Computed values

Formula	Space group	Case	Method	Result
Sr4Mg3	-	(110)-oriented slab, roughly 9 angstroms thick	PBEsol	electron work function 2.77 eV
La3TlC	No. 221	-	PBEsol	DOS near EF (about ±0.4 eV) 0.759 states/eV per atom
Ba4PdAg3	Pmm2	Pt substituting for Pd, 1 in 4	r²SCAN	substitution energy E_sub -0.59 eV
SrZnSn2 (010)	No. 11	9.0 Å thick layer	r²SCAN	electron work function 3.84 eV